TPSS predicts that monoclinic TaTiHf2S2Te5Se (Pm) (remark: doubtful: it includes the strain energy of another functional's geometry) has a mixing energy relative to Hf3TaS2Te5Se and Ti3TaS2Te5Se in the Pm structure of -6.095 meV per atom.